First-principles data

Q: What does PBEsol+SOC give for CoNi2Cd3 in P4/mmm, #123 (on the lattice of CoNi2Ga3)?
A: The density of states within about 0.2 eV of the Fermi level is 0.604 states/eV per atom.

Task: estimate the HSE result for CaCu2SiP in I4mm, #107.
Answer: computed band gap 0.00 eV

Task: estimate the GGA-PBEsol result for Be4Zn2S3Se3 in P3m1, #156.
Answer: static permittivity 8.2

Q: What does M06-SX give for Al3B2As5 in R3m, #160?
A: The computed smallest direct gap is 1.405 eV.

Task: estimate the r²SCAN result for LiRhSe2 in P-3m1, #164.
Answer: hole mass (harmonic mean over directions) 0.863 m_e

Task: estimate the GGA-PBEsol result for SnSi4Ge2C in Pm, #6 (+1% biaxial strain in the (001) plane).
Answer: volume 19.6 Å³ per atom

Q: What does GGA-PBEsol give for Ge5C3 in R3m, #160 (remark: without LO-TO splitting)?
A: The top optical phonon is 1007 cm⁻¹.

Q: What does GW (G0W0@HSE06) give for double perovskite Sr2AlNbO6?
A: The onset of strong absorption (10 per μm) is 6.024 eV, the reflectance at 589 nm is 11.08 %, the refractive index at 589 nm is 1.998, the extinction coefficient at 589 nm is 0.000, the refractive index at 193 nm is 3.111 and the extinction coefficient at 193 nm is 0.569.